According to DFT-PBEsol, Ba$_2$ScVO$_6$ in No. 225 (remark: without LO-TO splitting) has a highest zone-center phonon of 755 cm⁻¹. According to SevenNet-l3i5 (machine-learned potential), Sc$_2$TaAsO$_8$ in No. 65 (remark: without LO-TO splitting) has a highest zone-center phonon of 797 cm⁻¹. At the DFT-HSE06 level, K$_2$CaHfS$_4$ in No. 10 (remark: without LO-TO splitting) shows a highest zone-center phonon of 316 cm⁻¹. According to SOGGA, kesterite Ag$_2$ZnSnTe$_4$ (remark: without LO-TO splitting) has a highest zone-center phonon of 181 cm⁻¹. According to DFT-PBEsol, AgPbAlTe3 in Cm (remark: without LO-TO splitting) has a highest zone-center phonon of 316 cm⁻¹. At the DFT-HSE06 level, TaVMoIr in No. 216 (remark: without LO-TO splitting) shows a highest zone-center phonon of 235 cm⁻¹. At the SevenNet-0 (machine-learned potential) level, NaCuHgHfSSe$_3$ in No. 1 (remark: without LO-TO splitting) shows a highest zone-center phonon of 332 cm⁻¹. According to rVV10, As$_2$Se$_3$ in No. 12 (under uniaxial strain of +3% in the [100] direction) (remark: without LO-TO splitting) has a highest zone-center phonon of 228 cm⁻¹. At the DFT-PBEsol level, MnFe$_2$Si in No. 225 (shear strain of +2.4% between the [110] and [001] directions) (remark: without LO-TO splitting) shows a highest zone-center phonon of 370 cm⁻¹. At the PET-OMat-S (machine-learned potential) level, Ge3C in R-3m (remark: without LO-TO splitting) shows a highest zone-center phonon of 648 cm⁻¹. At the DFT-PBEsol level, Sc₂HgSeTe₃ in No. 1 (on the lattice of HgAl2SeTe3) (remark: without LO-TO splitting) shows a highest zone-center phonon of 288 cm⁻¹. At the PET-OMAD-S (machine-learned potential) level, KRhO$_2$ in No. 194 (remark: without LO-TO splitting) shows a highest zone-center phonon of 526 cm⁻¹. At the DFT-HSE06 level, Cd$_3$ZnS$_4$ in No. 121 (remark: without LO-TO splitting) shows a highest zone-center phonon of 300 cm⁻¹. According to DFT-PBEsol, CsKH2S2 in Pm (+1% biaxial strain in the (100) plane) (remark: without LO-TO splitting) has a highest zone-center phonon of 2563 cm⁻¹. According to DFT-PBEsol, Al$_2$CS in No. 122 (remark: without LO-TO splitting) has a highest zone-center phonon of 760 cm⁻¹. According to DFT-PBEsol, Sc3In2N5 in R-3m (remark: without LO-TO splitting) has a highest zone-center phonon of 620 cm⁻¹.